step in which adsorbed RhF6 and adsorbed H react to give adsorbed RhF5 and adsorbed HF on Al/Rh-terminated RhAl(110) by RPBE//rev-vdW-DF2 (remark: the surface itself rearranges; only an estimate, as no saddle converged; the top lies below the separated reactants or products) → activation energy Ea (reference: reactants adsorbed separately) -0.43 eV
reaction H2O* + Cl* → HCl* + OH* on the Co(0001) surface by optB88-vdW//rev-vdW-DF2 (remark: the same calculation in rev-vdW-DF2 missed its lab check) → activation energy Ea (reference: reactants adsorbed separately) 1.17 eV
cyclo[CCHCH(O)CHCH]* + O* → cyclo[CCCH(O)CHCH]* + OH* on Mo(321) by rev-vdW-DF2 (remark: this method missed its lab check) → activation energy Ea (reference: reactants adsorbed separately) 1.56 eV
reaction CH2CHCHCH2* + O* → CH2CHCHCH* + OH* on the Ru(10-15) surface by optB88-vdW//rev-vdW-DF2 (remark: the same calculation in rev-vdW-DF2 missed its lab check) → activation energy Ea (reference: reactants adsorbed separately) 1.96 eV
reaction step CoCl2* + Al(CH3CH(CH2)CH3)2* → CoCl* + Al(CH3CH(CH2)CH3)2Cl* on CoAl(110) with both Al and Co in the terminating layer by RPBE//rev-vdW-DF2 (remark: the program warned about an electronic state; the barrier may be too low, as DFT didn't follow the whole path) → activation energy Ea (reference: reactants adsorbed separately) 0.18 eV
the reaction Al(C2H5)3Cl* + Ti(CH3)Cl2* → Al(C2H5)2Cl* + Ti(C2H5)(CH3)Cl2* on Al-terminated γ-TiAl(110) by rev-vdW-DF2 (remark: this method missed its lab check) → activation energy Ea (reference: reactants adsorbed separately) 0.31 eV
reaction Rh(Cp)* + O* → Rh* + cyclo[CH(O)CHCHCHCH]* on Rh(111) by r2SCAN+rVV10//rev-vdW-DF2 (remark: the same calculation in rev-vdW-DF2 missed its lab check; the saddle is only one stage's, and another may be higher; DFT didn't follow the whole path; the slab's lower magnetic state isn't used) → activation energy Ea (reference: reactants adsorbed separately) 2.29 eV
reaction Mo((CH3)3CNH)((CH3)3CN)(NH2)* + H* → Mo((CH3)3CN)(NH2)* + (CH3)3CNH2* on Mo/N-terminated β-Mo2N(001) by r2SCAN+rVV10//rev-vdW-DF2 (remark: the same calculation in rev-vdW-DF2 missed its lab check; the program warned about an electronic state; the saddle is only one stage's, and another may be higher; DFT didn't follow the whole path) → activation energy Ea (reference: reactants adsorbed separately) 2.10 eV